We ran rev-vdW-DF2 on an ordered monolayer of the aminosilane C15H36N2Si (O-H* + R-SiMe2(NMe2) → O-SiMe2R* + HNMe2, R = 11-aminoundecyl) on hydroxylated α-Al2O3(0001), with 15.3 bridging OH per nm² (2.04 molecules per nm², 2 per cell) (remark: this kind of calculation missed its lab check) and found that its coating thickness t (highest atom of the surface before coating to highest atom of the monolayer, H ignored) is 9.5 Å. We ran r²SCAN with semicore states on an O atom (bonded to 2 In and 2 Ga at 1.99 to 2.23 Å) in amorphous ternary oxide containing indium and gallium in a mole ratio of 1 to 1 (undefected host, quenched structure no. 7) (remark: such values missed their lab check; a learned potential made the glass) and found that its electric quadrupole coupling constant C_Q of the O-17 nucleus is 1.97 MHz. When the reaction Al(CH3CH(CH2)CH3)Br2* → Al(CH3CH(CH2)CH3)Br* + Br* on Al-terminated D023-ZrAl3(110) is calculated with rev-vdW-DF2 (remark: this method missed its lab check), the Ea from the adsorbed reactant is 0.03 eV and the transition-state energy referenced to the vapour-phase reactant is -2.16 eV. When the reaction Si-O + HBr → Si-Br + H-O of one molecule with one Si-O bond in ordinary-density a-SiO2 constructed with a bond-switching algorithm (post-reaction structure for a 1.6 Å scissile bond chosen as representative, where the attacked silicon had 4 O ligands and the leaving oxygen bound 2 Si at 147° to the bond) is calculated with r²SCAN+rVV10 (remark: the glass is a bond-switching model; the attacked bond doesn't fully break), the Si···O separation of the attacked centre and the leaving atom is 1.78 Å, the Si(attacked)–Br(molecule) distance is 2.59 Å, the distance between the Br of the molecule and the transferred H is 3.84 Å and the O···H distance (leaving atom to transferred atom) is 0.98 Å. When C interstitial near the nitrided SiO2–4H-SiC(11-20) interface (0.9 Å into the 4H-SiC from interface 2, bonded to 1 O at charge +2, bonded to 1 N + 3 Si at charge -2) is calculated with TASK (remark: one site in one model; includes a wider rearrangement of the stack; the same calculation in HSE06 missed its lab check), the Hubbard U of the defect level, U_eff, with q = -1 as the middle charge state is 0.01 eV. We ran harmonic transition-state theory on RPBE//rev-vdW-DF2 on the ALD surface step CH3OH* + O* → CH3O* + OH* on Ru(10-15) with 8.9 nm⁻² of preadsorbed O (A = 1.35 nm²) (remark: the layer rearranges into a higher form than its reference, and a lower one may exist; the search may have missed a lower arrangement of the layer) and found that its base-10 logarithm of the per-site reverse rate constant in s⁻¹ at 300 °C and unit coverages is 9.6. We ran r²SCAN+rVV10 on one CO2 molecule in non-crystalline SiCN hydrogenated to 39 at.% H (cell formula Si36N22C28H54) (at one cell's bottleneck, in a ring of 14 Si, 8 C and 6 N atoms, centred 1.98 Å from the nearest atom of the undisturbed glass, closest contact O to H 2.27 Å) (remark: the glass is a bond-switching model; for the intact gas, which may also react with the glass) and found that its jump distance is 3.1 Å, its greatest start-to-end displacement of an atom of the glass matrix in the activated hop is 0.7 Å, its diffusion barrier of that individual hop from its less stable site, with coarser settings is 0.05 eV and its energy barrier for that single jump from its lower-energy side at coarser settings is 0.63 eV. When the surface reaction of acac ligands with adsorbed H2O2 to adsorbed Hacac and OOH on Pt(111) (Hacac: acetylacetone (enol), acac: acetylacetonate) is calculated with optB88-vdW//rev-vdW-DF2 (remark: not checked against measurements), the ΔEr (each adsorbed species calculated separately) is -0.11 eV. When the reaction O-H* + O-Sn(NMe2)3* → (O)2Sn(NMe2)2* + HNMe2 (later ligand exchange; following O-H* + Sn(NMe2)4 → O-Sn(NMe2)3* + HNMe2; the grafted Sn is bonded to one O of the surface) on OH/H-terminated Si(100)-(2×1) (one of each per dimer, all OH on the same side of the dimer row) (simulation cell of area 1.18 nm²) is calculated with transition-state theory on rev-vdW-DF2//r²SCAN+rVV10 (remark: r2SCAN+rVV10 missed its lab check on barriers; may be largely strain), the log₁₀(k/s⁻¹) for barrier crossing at 100 °C is 8.3, the log₁₀(k/s⁻¹) for barrier crossing at 200 °C is 9.1, the log₁₀(k/s⁻¹) for barrier crossing at 300 °C is 9.7 and the log₁₀(k/s⁻¹) for barrier crossing at 400 °C is 10.1. When the reaction Al(C2H5)(dmap)* → Al(C2H5)* + dmap* on Al/Cu-terminated θ-CuAl2(101) (dmap: 1-dimethylamino-2-propoxide) is calculated with harmonic transition-state theory on rev-vdW-DF2 (remark: this method missed its lab check on barriers), the log10 k_fwd (s⁻¹) at 200 °C is -1.1, the log10 k_fwd (s⁻¹) at 300 °C is 1.5, the log10 k_fwd (s⁻¹) at 400 °C is 3.4 and the base-10 logarithm of the per-site reverse rate constant in s⁻¹ at 300 °C and unit coverages is 4.6. When Y on Ta's site in Ta5N6 (P63/mcm) (the lowest of the inequivalent sites) is calculated with r²SCAN, the partial charge on yttrium from Bader analysis is 1.92 e, the local magnetic moment on Y is 0 μB, the relaxation volume ΔV_rel is 7.2 Å^3 and the closest Y-N contact is 2.24 Å. When the Mg–Mg complex (Mg_{Al}–Mg_{Al}) in aluminum nitride (AlN) (charge 0, spin 1, about Cs symmetry, nucleus: N with 2 Al at 1.87 Å and 2 Mg at 2.02 to 2.19 Å, with the most spin) is calculated with HSE06, the ¹⁴N isotropic hyperfine coupling constant is 7.47 MHz, the nitrogen-14 anisotropic hyperfine parameter (A∥ − a)/2 is 16.5 MHz, the e²Qq/h (¹⁴N) is 5.92 MHz, the η_EFG is 0.16, the N↑ − N↓ in the atom's Voronoi cell is 0.715 electrons and the net s-electron spin within the atom's projector augmented-wave sphere is 0.015 electrons.